Computed values

Compound & Space group & System & Functional & Remark & Result \\
\hline
orthorhombic TaTi3Si4 & Pmm2 & - & LDA & doubtful: it includes the strain energy of another functional's geometry & formation energy -0.5 eV per atom \\
orthorhombic MgHfN2 & Pnma & - & PET-MAD-S 1.6 (machine-learned potential) & - & volume 13 Å³ per atom \\
orthorhombic Fr2Cd2BrCl5 & Amm2 & - & r2SCAN & - & calculated band gap 4.1 eV \\
Ca3Pb6BiSb2 & C2/m & - & PBEsol & - & elastic Debye temperature 146.7 K \\
K2TaNbO6 & Imm2 & - & MACE-MPA-0 (machine-learned potential) & - & volume 13 Å³ per atom \\
orthorhombic SrCa3Te3S & Amm2 & - & PET-MAD-S 1.6 (machine-learned potential) & - & volume 31 Å³ per atom \\
tetragonal V2Si & I4/mcm & keeping the Mo2Si lattice & HSE06 & - & calculated band gap 0.0 eV \\
orthorhombic Cd3SnSe2Te2 & Fmm2 & - & PBEsol & - & lowest optical phonon at the zone centre (negative if imaginary) 16.89 cm⁻¹ \\
rhombohedral LuInC3N6 & R3c & - & PET-MAD-S 1.6 (machine-learned potential) & - & formation energy -0.5 eV per atom \\
cubic K2YO6Br & Fm-3m & - & r2SCAN & - & volume 13 Å³ per atom \\
tetragonal YNiHgSi2 & I-4m2 & - & r2SCAN & - & lowest optical phonon at the zone centre (negative if imaginary) 78.49 cm⁻¹ \\
trigonal Hf3S3Se2Te & P3m1 & under biaxial strain of +1.5% in the (0001) plane & LDA & - & density of states within about 0.2 eV of the Fermi level 0.191 states/eV per atom; energy relative to the unstrained cell 3.694 meV/atom; mean in-plane stress, positive in tension 1.979 GPa \\